We ran r²SCAN+rVV10 on polar orthorhombic (Pca21) ZrO2 with Ba on 3.12% of the cation sites and compensating vacancies on 1.56% of the O sites ((111) film at 0% biaxial strain, one quasi-random Zr31BaO63 cell) (remark: not checked against measurements) and found that its one third of the trace of the static dielectric tensor at fixed strain is 25.3, its out-of-plane static dielectric constant at fixed strain is 25.5, its mean high-frequency relative permittivity is 5.03, its clamped static relative permittivity along a (long axis) is 21.9, its κ along b (static, fixed strain) is 26.3 and its κ along the polar axis c (static, fixed strain) is 27.6. When bis(ethylcyclopentadienyl)ruthenium adsorbed on a full inhibitor layer of HCOOH (bound by HCOOH → CHO2* + ½ H2; 6.7 per nm²) on bare Cu(111) surface (lateral cell area: 1.48 nm²) is calculated with r²SCAN+rVV10, the closest Ru···H contact, Ru of the molecule to H of an inhibitor is 2.90 Å, the height of the precursor Ru atom above the topmost heavy atom of the undisturbed layer is 3.3 Å and the Bader net charge of the adsorbate is 0.04 e. We ran RPBE//rev-vdW-DF2 on CHCH(C)O adsorbed on the Ir (211) facet (remark: the same calculation in rev-vdW-DF2 missed its lab check) and found that its ΔE_form with CH4, H2O and H2 gases as the energy reference is 4.99 eV. When an O atom (bonded to 2 In, 1 Ga and 1 Zn; 3.67 Å from the defect) at interstitial H (charge +1; as a hydroxyl; nearest metals In at 2.4 Å, In at 2.5 Å, Ga at 2.6 Å, In at 2.8 Å and In at 3.0 Å) in amorphous mixed oxide of indium, gallium and zinc in the atomic proportions 2:1:1 is calculated with DFT-r2SCAN (remark: such values missed their lab check; a learned potential made the glass), the ¹⁷O C_Q is -2.18 MHz and the quadrupole asymmetry parameter η is 0.88. When vanadium on Hf's site beside a vacancy of S in free-standing monolayer 1T-HfS2 is calculated with rev-vdW-DF2 (remark: not checked against measurements), the E_bind (energy cost of separating the pair) for neutral pair from neutral constituents is 1.32 eV. When CdGeLi2 (Fm-3m, #225) (r²SCAN geometry) is calculated with HSE06 + Boltzmann transport with a constant relaxation time (remark: the same calculation in r2SCAN missed its lab check on Hall coefficients for a constant mean free path; the lattice has imaginary phonons at 295 K in one or more functionals; the mean Hall coefficient's sign depends on the scattering that is assumed), the low-field Hall coefficient R_0 at T = 295 K is -1.48 ×10⁻¹⁰ m³/C. We ran DFT-r2SCAN on an additional magnesium atom in the amorphous Ta50Si20N30 matrix (optimized from starting points in the largest free-volume pockets, avg. over sites) (remark: a learned potential made the glass) and found that its Bader effective charge of Mg at the easiest hop's saddle, positive for electron loss is 1.60 e, its Bader volume of Mg at the saddle point of the lowest-barrier hop is 5.2 Å3, its local magnetic moment of Mg at the transition state of the lowest-barrier jump is 0.0 μB and its nearest-neighbor distance of Mg at the saddle point of the lowest-barrier hop is 2.05 Å. We ran CCSD(T)//PBE0-D3(BJ) on the gas-phase reaction GaBr3(NHMe2) → GaBr3 + HNMe2 and found that its bond dissociation enthalpy at 298 K is 156.2 kJ/mol. When Mg replacing Si at the (011) twin boundary of C54-type TiSi2 (0.88 nm⁻² solute, setting a < b < c) is calculated with DFT-r2SCAN (remark: the solute's site lies off the boundary plane), the minimum Mg-Si distance is 2.60 Å, the minimum Mg-Ti distance is 2.69 Å, the Bader partial charge on the Mg solute is 1.53 e and the segregation-induced normal expansion of the grain boundary, relative to the undecorated boundary is 0.04 Å. When the Ni2Si(111) surface (Pnma, #62) (outer planes as cut: Si/Si/Ni2/Si at depths of 0.0/0.2/0.4/0.6 Å, axes: 5.0 × 3.7 × 7.0 Å) is calculated with rev-vdW-DF2 (remark: not checked against measurements), the surface energy (at mid-range chemical potentials) is 2.2 J m-2, the surface energy (Si-poor limit) is 2.4 J m-2 and the surface energy (Si-rich limit) is 2.0 J m-2. We ran DFT-r2SCAN on V_O filled by one H in low-density amorphous InGaZnO4 (mass density 4.75 g/cm³) (H attached to both Ga (1.58 Å) and Zn (2.24 Å), 2.81 Å from the closest O, charge state q = -1) (remark: a learned potential made the glass; this method's wavenumbers just missed their lab check) and found that its frequency of the highest harmonic H mode is 1777 cm-1 and its net Bader charge of H is -0.42 e. When an ordered monolayer of the aminosilane C10H12F5NSi (O-H* + R-SiMe2(NMe2) → O-SiMe2R* + HNMe2, R = pentafluorophenyl) on α-cristobalite SiO2(101) surface with 4.9 single silanol groups per nm² (2.45 molecules/nm², 2 per cell) is calculated with rev-vdW-DF2 (remark: this kind of calculation missed its lab check; such changes were mostly too negative), the work function change upon coating (vacuum level shift, no band bending) is 0.20 eV. We ran r²SCAN + Boltzmann transport with a constant mean free path on O6Re2Sc (P21/c, #14) (r2SCAN-optimized geometry with lattice parameters b < c < a) (remark: this method missed its lab check; so anisotropic that a polycrystal's value can lie far from the mean) and found that its direction-averaged initial slope dρ_H/dB of the ordinary Hall resistivity at 295 K (negative if electron-like) is -4.43 ×10⁻¹⁰ m³/C. We ran rev-vdW-DF2 on r²SCAN+rVV10 geometries on one Br atom on free-standing monolayer h-BN with a divacancy (remark: barely checked against measurements) and found that its adsorption energy at the most favorable site (isolated-atom reference, positive if exothermic) is 3.28 eV, its energy relative to ½ Br2 (at its deepest site) is -2.05 eV and its energy relative to an adatom on the pristine sheet (at its deepest site) is -2.70 eV. We ran DFT-r2SCAN on an O atom (bonded to 1 In, 1 Ga and 2 Zn; 3.58 Å from the defect) at an O vacancy holding one H (charge +1; as H on metal; the missing O was bonded to 2 In and 2 Zn; nearest metals Zn at 1.9 Å, In at 2.0 Å, In at 2.2 Å, Zn at 2.4 Å and Zn at 3.0 Å) in amorphous mixed oxide of indium, gallium and zinc in the atomic proportions 5:1:6 (remark: such values missed their lab check; a learned potential made the glass) and found that its ¹⁷O C_Q is -2.23 MHz and its quadrupole asymmetry parameter η is 0.39. When monoclinic HfO2, space group P21/c, with Sn substituted on 3.12% of the cation sublattice (zero pressure, one Hf31SnO64 SQS) is calculated with HSE06 on r²SCAN+rVV10 geometries (remark: not checked against measurements), the calculated E_gap (counting any defect levels) is 5.5 eV. When vacancy-assisted silver migration in Al3Sc (Pm-3m, #221) (replacing aluminum, with an aluminum-site vacancy as its partner) is calculated with DFT-r2SCAN (remark: not checked against measurements; activation energies built on it missed their lab check), the migration barrier in all three dimensions is 1.09 eV and the E_saddle,max (solute hops) − E_min (solute–vacancy pair) is 1.05 eV. We ran RPBE on PBEsol geometries on the 71° mixed dislocation with Burgers vector 1/2⟨111⟩ in Ta (Im-3m, #229) (b = 1/2⟨111⟩, line direction ⟨111⟩, slip plane (110), periodic dislocation dipole, core separation 23 Å) (remark: not checked against measurements) and found that its dislocation line energy (core + elastic) is 1.059 eV/Å. When the nearest metal to an H on metal at interstitial H (charge -1) in amorphous In-Ga-Zn oxide (In:Ga:Zn = 3:1:2) is calculated with HSE06 on r²SCAN geometries (remark: such values missed their lab check; a learned potential made the glass; some sites aren't minima in HSE06; some sites include a lasting rearrangement of the glass; most sites probably have a lower form), the mean abs(C_Q) of ⁶⁷Zn for 10 sites with Zn as that atom is 14.4 MHz, the minimum magnitude of the ⁶⁷Zn quadrupolar coupling constant C_Q over 10 sites where that atom is Zn is 10.6 MHz, the unsigned ⁶⁷Zn QCC (C_Q), max. over 10 Zn sites is 25.3 MHz, the SD (1σ) of abs(C_Q) for ⁶⁷Zn over 10 Zn sites is 4.4 MHz, the size of the quadrupole coupling C_Q of ⁶⁷Zn (mean over the 4 sites where it's bonded to 3 O and 1 H) is 13.4 MHz and the size of the quadrupole coupling C_Q of ⁶⁷Zn (mean over the 6 sites where it's bonded to 4 O and 1 H) is 15.1 MHz. We ran ωB97M-V//ωB97X-D3(BJ) on the gas-phase dissociative electron attachment e⁻ + W(CO)2(PH3) → W(CO)(PH3)⁻ + CO (remark: not checked against measurements; spin-contaminated) and found that its E_th (thermochemical, 0 K) is 1.40 eV. When substitutional defect F_Se in an unsupported 2H-MoSe2 sheet one monolayer thick is calculated with DFT-HSE06 (remark: such values missed their lab check), the (+/0) CTL above the VBM is 0.89 eV, the (+/0) CTL below the CBM is 1.09 eV and the vacuum-aligned ε(+1/0) is -4.83 eV. When the reaction [C4H9O3P]H* + Ru(EtCp)2 → [C4H9O3P]Ru(EtCp)* + EtCpH (Ru(EtCp)2 = bis(ethylcyclopentadienyl)ruthenium) at a full inhibitor layer of butylphosphonic acid (bound by BuPO3H2 + OH* → PC4H10O3* + H2O; 4.7 per nm²) on a-Ta2O5 slab with 4.7 surface OH per nm² (1.27 nm² surface unit cell, gas-phase pressure of 10 Pa) is calculated with transition-state theory on HSE06-D3(BJ)//r²SCAN+rVV10 (remark: not checked against measurements; from a constrained structure, not a true saddle; one patch of a glass that a learned potential made; the slab has a lower form; with estimated vibrations), the Arrhenius activation energy for reaction from the adsorbed state (250 °C) is 6.35 eV, the log10 of the rate constant from the adsorbed state in s⁻¹ at 250 °C is -49.1 and the log10 γ (γ = reaction probability per collision) at 250 °C is -61.8. We ran rev-vdW-DF2 on the step Al(acac)_ad → Al_ad + acac_ad on the Co(0001) slab (acac: acetylacetonate) (remark: this method missed its lab check; the barrier may be far too high, as the path may not begin at the reactant's lowest pose) and found that its forward barrier E_a,fwd, referenced to the adsorbed reactant is 1.58 eV. When the third transition state in the aqueous cleavage of the Ge-O bond of GeCl2(OH)-OGeH3 (a cluster model of GeO2) by acid hydrolysis with H3O⁺ (3 further explicit waters, etchant at 1 mol/L, associative path; at this point: H transfer) is calculated with ωB97M-V/SMD//B3LYP-D4, the Ge–O(leaving group) Wiberg bond index is 0.44, the central Ge atomic charge (IAO) is 1.45 e and the net atomic charge of the leaving O from IAO population analysis is -0.77 e. We ran rev-vdW-DF2 on CH3CHO on the Ni/Si-terminated (111) surface of NiSi (remark: this method missed its lab check on binding energies) and found that its G_ads (harmonic), 10 Pa, 200 °C is -0.63 eV, its G_ads (harmonic), 10 Pa, 300 °C is -0.35 eV and its G_ads (harmonic), 10 Pa, 400 °C is -0.07 eV. When an isolated pair of neutral He and Rb atoms (lowest electronic state found, head-on collision, by centre-of-mass energy) is calculated with scalar-relativistic r²SCAN (remark: not checked against measurements), the minimum approach distance at an energy of 1 eV is 1.964 Å, the minimum approach distance at an energy of 3 eV is 1.643 Å, the minimum approach distance at an energy of 10 eV is 1.290 Å, the minimum approach distance at an energy of 30 eV is 0.952 Å, the minimum approach distance at an energy of 100 eV is 0.642 Å and the minimum approach distance at an energy of 300 eV is 0.4294 Å. When a Zn atom (bonded to 5 O at 1.89 to 2.37 Å) in amorphous In-Ga-Zn oxide (In:Ga:Zn = 2:2:1) (defect-free, quenched sample 7) is calculated with HSE06 on r²SCAN geometries (remark: such values missed their lab check; a learned potential made the glass; the sign means little, as η is near 1), the ⁶⁷Zn quadrupolar coupling constant C_Q is -26.9 MHz. When gaseous MoHF5 is calculated with PBE0-D3(BJ), the Mo-H bond length (central atom to ligand) is 1.656 Å, the Mo-F bond length (central atom to ligand) is 1.828 Å, the IAO atomic charge at the Mo center is 2.10 e and the q(Mo) of the central atom from Bader analysis is 2.94 e. When the gas-phase dissociative ionization e⁻ + WCp(CO)2(NO) → WCp(CO)2 + NO⁺ + 2 e⁻ is calculated with B2GP-PLYP-D3(BJ)//ωB97X-D3(BJ) (remark: not checked against measurements; a ground state's spin is unsure), the E_th (thermochemical, 0 K) is 14.07 eV. We ran LAK on r²SCAN geometries on a Ga atom (bonded to 5 O; 3.75 Å from the defect) at an O vacancy holding one H (charge -1; as H on metal; the missing O was bonded to 2 In and 1 Ga; nearest metals In at 1.4 Å, In at 1.9 Å, Ga at 2.2 Å, In at 3.4 Å and In at 3.4 Å) in amorphous indium-gallium oxide (2:1 In:Ga) (remark: such values missed their lab check; a learned potential made the glass; metals trap two of the electrons, and in HSE06 such forms are almost never as stable as charge +1) and found that its C_Q (e²qQ/h) of ⁷¹Ga is 27.3 MHz. When one H2O molecule in a-HfSiO4 (most stable site in a single supercell, center 2.52 Å from the nearest unperturbed host atom, shortest guest–host distance d(H–O) = 2.16 Å, static) is calculated with r²SCAN+rVV10 (remark: a learned potential made the glass; for the intact gas, which may also react with the glass), the 7th highest harmonic frequency of the guest (host atoms fixed) is 290 cm-1, the 8th highest harmonic frequency of the guest (host atoms fixed) is 180 cm-1 and the 9th highest harmonic frequency of the guest (host atoms fixed) is 70 cm-1. We ran DFT-r2SCAN on a V_O centre in the near-interface region of the Al2O3/4H-SiC(0001) system (a-Al2O3/4H-SiC(0001) Si-face, interface 1, 4.8 Å into the a-Al2O3, site bonded to 4 Al) (remark: one site in one model; a lower structure may be missing; the same calculation in HSE06 missed its lab check) and found that its defect level (+2/0) above E_V of 4H-SiC is 1.23 eV.